DFT results

Ti5Co in P63/mmc
functional: r²SCAN
ΔHf: -0.05 eV per atom